Computed values

Compound  Space group  System  Method  Remark  Result
the reaction H2O* → OH* + H* on Si-terminated IrSi(011) (axes b < a < c) precovered with 15.3 Si per nm²  -  1.57 nm² cell  harmonic transition-state theory on RPBE//rev-vdW-DF2  the surface itself rearranges; the layer is metastable  log10 of the forward rate constant in s⁻¹ (200 °C) 11.6; log10 of the forward rate constant in s⁻¹ (300 °C) 11.7; log10 of the forward rate constant in s⁻¹ (400 °C) 11.8; log10 of the backward rate constant in s⁻¹ (300 °C, per site at unit coverages) -4.0
amorphous In-Zn oxide (In:Zn = 1:1)  -  Zn atom (with a share of the trapped electrons; neighbours O at 1.98, 2.02 and 2.10 Å; nearest metal In at 2.72 Å; 4.08 Å from the defect) at interstitial H (charge -1; as a hydroxyl; nearest metals Zn at 2.5 Å, Zn at 2.6 Å, Zn at 2.7 Å, In at 2.9 Å and Zn at 3.2 Å)  LAK on r²SCAN geometries  such values missed their lab check; a learned potential made the glass; it may ionize in a larger cell; metals trap two of the electrons, and in HSE06 such forms are almost never as stable as charge +1  quadrupole coupling C_Q of ⁶⁷Zn 16.2 MHz; field-gradient asymmetry η 0.26
reaction chd* → cyclo[CH2CHCHCHCHCH]* + H* on Ru(0001) precovered with 11.8 H per nm²  -  1.02 nm² cell, chd: 1,3-cyclohexadiene  optB88-vdW//rev-vdW-DF2  the same calculation in rev-vdW-DF2 missed its lab check on clean surfaces' barriers  activation barrier from the adsorbed reactant 0.37 eV; energy of the transition state less that on the clean surface, both relative to the gas 0.95 eV
hexagonal La2O3  P-3m1  Sb on La's site, charge -1, spin 1/2, about Cs symmetry, nucleus: O with 5 La at 2.43 to 2.82 Å, 2.8 Å from the atom with the most spin  r²SCAN on HSE06 geometries  this charge is never the stable one; in a test radical the isotropic part was over 25% off the all-electron value  isotropic ¹⁷O hyperfine coupling a -22.6 MHz; axial ¹⁷O hyperfine coupling b (A∥ = a + 2b) -7.58 MHz
bare, unpassivated amorphous Al2O3  -  surface Al atom (bonded to 5 O; 2.4 Å below the adsorbate-free surface's top heavy atom) beside intact adsorbed ZrCl4, surface coverage 0.90 nm⁻²  r²SCAN on r²SCAN+rVV10 geometries  one small patch, and a learned potential made the glass; at best metastable, as a reacted form is lower  Bader charge of Al (ground state) 2.51 e; Bader charge of Al (with the core hole, counting its charge) 2.96 e
freestanding (101)-oriented tetragonal ZrO2 (P42/nmc) thin film with a thickness of 6 cation layers  -  indexed on a 3.6 × 3.6 × 5.2 Å cell, with 2 H2O taken up on each face, doped with 1 Sr for Zr and 1 O vacancy per 45 Å² cell, dopants in the second cation layer  PBEsol on r²SCAN+rVV10 geometries  the same calculation in r2SCAN+rVV10 missed its lab check; includes a lasting rearrangement of the host; includes a rearrangement of a face with the dopants in the middle  segregation energy from the film's middle (negative if favorable) -0.725 eV per Sr
Si dangling bond back-bonded to three O atoms near the interface of SiO2 on Si0.75Ge0.25(110) strained to Si  -  4.3 Å into the amorphous SiO2 from interface 2, total charge 0, reaction: Si• + HCl → Si-Cl + H  r²SCAN  one path at one site in one model; an end point may not be fully relaxed; a higher saddle may be missing; only H's modes are counted, with one too many at the saddle; not checked against measurements  zero-point correction to the forward barrier (with hydrogen) 0.007 eV; zero-point correction to the forward barrier (with deuterium) 0.005 eV; zero-point correction to the reverse barrier (with hydrogen) 0.180 eV; zero-point correction to the reverse barrier (with deuterium) 0.127 eV; zero-point correction to the reaction energy (with hydrogen) -0.172 eV; zero-point correction to the reaction energy (with deuterium) -0.122 eV
the reaction Co(iPr-dad)2* → Co(CH3CH(CH3)NCHCNCH(CH3)CH3)(iPr-dad)* + H* on Si-terminated CoSi2(111) precovered with 4.0 CH3 per nm²  -  1.49 nm² cell, iPr-dad: 1,4-diisopropyl-1,4-diazabutadiene  harmonic transition-state theory on r²SCAN+rVV10//rev-vdW-DF2  the same calculation in rev-vdW-DF2 missed its lab check on clean surfaces' barriers; the layer rearranges into a higher form than its reference, and a lower one may exist; may be too fast, as any rise to the separated fragments isn't counted  log10 of the forward rate constant in s⁻¹ (200 °C) 7.5; log10 of the forward rate constant in s⁻¹ (300 °C) 8.4; log10 of the forward rate constant in s⁻¹ (400 °C) 9.0
the reaction MoI* → Mo* + I* on Mo/Si-terminated tetragonal MoSi2(110)  -  -  optB88-vdW//rev-vdW-DF2  this method puts whole depositions too far uphill  reaction energy (each species adsorbed separately) 0.55 eV
MoN  Pnma  bound Cl–vacancy pair, with the vacancy on the N site,, Cl with 6 Mo and 7 N neighbors, including N vacancy formation, chemical potentials from gaseous Cl2 for Cl and the pure element for N  r²SCAN  not checked against measurements; the defect's cell may have distorted, which slightly raises its energy  solution energy (without zero-point energy) 3.66 eV; solution energy (with zero-point energy) 3.71 eV
(Ga, V) co-doped rutile TiO2 with 1 Ga and 1 V on Ti sites in 16 formula units  -  minimum-energy configuration among those examined, no residual stress, sp. gr. Cm, rutile parent-cell axes (a ≤ b)  PBEsol on r²SCAN+rVV10 geometries  not checked against measurements  mean Born effective charge of Ti along a 5.99 e; mean Born effective charge of Ti along b 5.99 e; mean Born effective charge of Ti along c 7.37 e; mean Born effective charge of V along a 6.99 e; mean Born effective charge of V along b 6.99 e; mean Born effective charge of V along c 6.41 e
protolytic cleavage of a ligand from MoF5 by (CH3)3CNH2 yielding Mo((CH3)3CNH)F4 and HF in the gas phase  -  -  PBE0-D3(BJ)//ωB97X-D3(BJ)  the same calculation in ωB97M-V missed its lab check on transition metals' reaction enthalpies  reaction enthalpy at 298 K -49.7 kJ/mol
β-Ga2O3  -  N-vacancy pair (N_O–v_Ga), CN(Ga site) = 4 O at 1.84 Å on average, CN(O site) = 3 Ga at 1.87 Å on average, total moment 2 μ_B in the 0 charge state and 1 μ_B in the -1 charge state  HISS  one charge is never the lowest (negative U); this method missed its lab check  transition level above valence band (0/-1) 3.63 eV; transition level below conduction band (0/-1) 1.76 eV
the reaction 2 WOCl4(g) + 3 SiH4(g) → W(s) + WO2Cl2(g) + 3 SiCl2(g) + 6 H2(g)  -  -  ωB97M-V with measured sublimation enthalpies  this method missed its lab check  reaction enthalpy at 298 K 0.01 eV
Si(OH)2F–OSi(OH)3 + H2O (aqueous Si–O cleavage, SiO2 cluster model)  -  model with 2 extra explicit waters, reacting associatively in pure water  PBE0-D3(BJ)/SMD//B3LYP-D4  this method missed its lab check  Gibbs energy of the product complex relative to the separated reactants (25 °C) 12.8 kJ/mol
hydroxylated α-cristobalite SiO2(101) (single silanols, 4.9 OH/nm²)  -  surface O atom (bonded to H and Si, and to Ga of the adsorbate; donating an H bond to O; 0.1 Å below the adsorbate-free surface's top heavy atom) beside the adsorbed product of the step O-GaMe2* + O3 → O-GaMe(OOOMe)* (earlier: GaMe3 binds at O-H and loses Me as CH4), surface coverage 0.61 nm⁻²  r²SCAN on r²SCAN+rVV10 geometries  the product may have lower forms  Bader charge of O (ground state) -1.47 e; Bader charge of O (with the core hole, counting its charge) -1.04 e
Ta  Im-3m  Cr interstitial (Cr_i)  r²SCAN  -  Bader charge of Cr -0.71 e; magnetic moment of Cr 0 μB; relaxation volume 18.0 Å³; shortest Cr-Ta distance 2.22 Å
amorphous In-Ga-Zn oxide (In:Ga:Zn = 1:1:4)  -  Zn atom (bonded to 4 O; 2.36 Å from the defect) at an O vacancy holding one H (charge -1; as H on metal; the missing O was bonded to 1 In and 2 Zn; nearest metals Zn at 1.6 Å, Zn at 1.8 Å, In at 1.8 Å, In at 2.8 Å and Zn at 2.8 Å)  r²SCAN  such values missed their lab check; a learned potential made the glass; metals trap two of the electrons, and in HSE06 such forms are almost never as stable as charge +1  quadrupole coupling C_Q of ⁶⁷Zn -31.0 MHz; field-gradient asymmetry η 0.68
amorphous Ga-Zn oxide (Ga:Zn = 1:1)  -  O atom (bonded to 2 Ga and 1 Zn at 1.82 to 1.96 Å) (the higher in coupling of 2 such), defect-free, quenched sample 4  r²SCAN with semicore states  such values missed their lab check; a learned potential made the glass  quadrupole coupling C_Q of ¹⁷O 5.82 MHz
amorphous In-Zn mixed oxide with a molar In-to-Zn ratio of 2:1  -  Zn atom (bonded to 4 O; 3.64 Å from the defect) at an O vacancy holding one H (charge -1; as H on metal; the missing O was bonded to 3 In; nearest metals In at 1.8 Å, In at 2.0 Å, In at 3.0 Å, In at 3.5 Å and Zn at 3.5 Å)  r²SCAN  such values missed their lab check; a learned potential made the glass; it may ionize in a larger cell; metals trap two of the electrons, and in HSE06 such forms are almost never as stable as charge +1; includes a lasting rearrangement of the glass  quadrupole coupling C_Q of ⁶⁷Zn 20.5 MHz; field-gradient asymmetry η 0.33
NO adsorbed on a (111) rhodium surface already carrying 1.9 acetylacetonate groups per square nanometer  -  1.57 nm² cell, acac: acetylacetonate  RPBE//rev-vdW-DF2  the same calculation in rev-vdW-DF2 missed its lab check on clean surfaces; the clean surface's cell may differ in width  change in adsorption energy from the clean surface (positive if weaker) 0.07 eV
non-crystalline In–Ga–Zn oxide with [In]:[Ga]:[Zn] = 3:1:1  -  O atom (of a hydroxyl; neighbours In at 2.21 Å (which has 6 O), In at 2.23 Å (6 O), In at 2.29 Å (6 O); H at 0.972 Å; 0.97 Å from the defect) at interstitial H (charge +1; as a hydroxyl; nearest metals In at 2.6 Å, In at 2.6 Å, In at 2.6 Å, Ga at 2.7 Å and In at 2.8 Å)  HSE06 ΔSCF on r²SCAN geometries  a learned potential made the glass; includes a lasting rearrangement of the glass; without the cell's charged background, about 0.2 eV higher per unit of positive charge  core-level O 1s binding-energy shift (relative to its element's mean in the defect-free film) 1.75 eV
gaseous Sn(OH)  -  name: hydroxotin  binary-encounter-Bethe (BEB) theory on G0W0 levels//ωB97X-D3(BJ)  not checked against measurements  total electron-impact ionization cross section at 50 eV 6.66 Å²; total electron-impact ionization cross section at 70 eV 6.68 Å²; total electron-impact ionization cross section at 100 eV 6.26 Å²; total electron-impact ionization cross section at 200 eV 4.76 Å²; total electron-impact ionization cross section at 500 eV 2.73 Å²; total electron-impact ionization cross section at 1000 eV 1.63 Å²
bare (111)-oriented Ir  -  loss peak (mostly the symmetric C-H stretch of CH3 bonded to Ir) in the infrared difference spectrum (after less before, reacting groups only, field normal to the surface, 20 cm-1 line width) of the step Me* → CH2* + H* (earlier: Me is adsorbed alone), 1.0 nm² surface cell  r²SCAN+rVV10  such values missed their lab check in r2SCAN+rVV10; other bonds also changed, which the equation doesn't show; the product may have lower forms  harmonic wavenumber 3003 cm-1
GeS2 glass  -  one CH4 molecule, at the migration bottleneck of one glass model, centred 2.3 Å from the nearest atom before gas insertion, tightest contact 2.63 Å from guest H to host S  r²SCAN+rVV10  a learned potential made the glass; the top is approximate, as no saddle converged  length of the hop over the barrier 3.1 Å; largest net move of an atom of the glass in the hop over the barrier 1.1 Å; barrier of that single hop from its shallower side (at coarser settings) 0.23 eV; barrier of that single hop from its deeper side (at coarser settings) 0.32 eV
amorphous In-Ga mixed oxide with a molar In-to-Ga ratio of 2:1  -  O atom (bonded to 3 In and 1 Ga; 2.83 Å from the defect) at an O vacancy (charge 0; the missing O was bonded to 2 In and 1 Ga; nearest metals Ga at 1.7 Å, In at 1.9 Å, In at 2.4 Å, In at 3.0 Å and Ga at 3.1 Å)  LAK on r²SCAN geometries  such values missed their lab check; a learned potential made the glass  quadrupole coupling C_Q of ¹⁷O 3.30 MHz
ferroelectric orthorhombic HfO2  -  Ta-H pair (Ta_Hf–H_i), charge -1, spin 1/2, about C1 symmetry, nucleus: Ta with 1 H at 1.82 Å and 7 O at 2.02 to 2.73 Å, part of the defect and with the most spin  PBEsol on HSE06 geometries  transition-metal guests' couplings missed their lab check; the electron may be partly the host's own; the orbital term is left out, and may be large; the isotropic part lacks core polarization  axial ¹⁸¹Ta hyperfine coupling b (A∥ = a + 2b) 53.1 MHz
AlCTi2  P63/mmc  bound F–vacancy pair, with the vacancy on the Al site,, F adjacent to 3 Ti, relative to the defect-free crystal and gas-phase F2, pure Al as reservoir for the removed Al  r²SCAN  not checked against measurements  solution energy (without zero-point energy) -1.95 eV; solution energy (with zero-point energy) -1.92 eV
bare AlN(10-10)  -  Si atom (in H4Si2; bonded to 2 H and Si, and to N of the surface; one of 2 alike) of reacted Si2H6 (split into H4Si2 (on N) and 2 × H (on Al)), coverage 1.08 per nm²  r²SCAN+rVV10  other products may be lower  shortest bond length Si-H 1.48 Å; longest bond length Si-H 1.57 Å; bond length Si-Si 2.38 Å; bond length Si-N (to the surface) 1.73 Å; height above the adsorbate-free surface's top heavy atom 1.6 Å
GaInO4Zn  P2/m  Ga-Zn pair (Ga_Zn–Zn_Ga), cation-ordered cell, M = 1 μB at charge +1, M = 0 μB at charge 0, metastable structure in charge state 0  HISS + one-dimensional multiphonon theory with HSE06 coupling  the carrier changes its orbital on the way; from an extrapolated curve; such values missed their lab check badly, and real capture can be far faster  direct multiphonon capture cross-section at 300 K (hole capture at charge 0) 2e-15 cm²
substitutional Hf on the Ru site in amorphous Ru37Ta37N26  -  mean of the per-site values  PBEsol on r²SCAN geometries  not checked against measurements; a learned potential made the glass; some hops end in hardly any well; some hops differ from the host atom's; only 1 site gave a value; sites were chosen for an easy hop of the host's atom  activation energy of the vacancy hop relative to Ru's own (barrier difference less binding) -1.32 eV
polar Pca2₁ phase of ZrO2 with 6.25 cat.% Ho and compensating vacancies on 1.56% of O sites  -  mechanically free, single Zr30Ho2O63 SQS, monodomain, long axis as 1, polarization as 3, sign of P taken from the fluorite reference  LDA  not checked against measurements  piezoelectric constant d33 -3.5 pm/V; piezoelectric constant d31 0.8 pm/V; piezoelectric constant d32 -3.4 pm/V; piezoelectric constant d15 -1.0 pm/V; piezoelectric constant d24 9.6 pm/V; piezoelectric constant d33,f of a clamped film (along c) -4.41 pm/V